Calculated properties

| Compound | System | Method | Remark | Thermodynamic threshold energy at 0 K [eV] |
|---|---|---|---|---|
| the gas-phase dissociative ionization e⁻ + CoCp(C2Me2) → Co(C2Me2) + Cp⁺ + 2 e⁻ | C2Me2: 2-butyne | r²SCAN-D4//ωB97X-D3(BJ) | not checked against measurements; a ground state's spin is unsure | 12.33 |
| gas-phase dissociative ionization e⁻ + TaCl4(NHMe) → TaCl3(NHMe)⁺ + Cl + 2 e⁻ | - | CCSD(T)//ωB97X-D3(BJ) | not checked against measurements | 10.40 |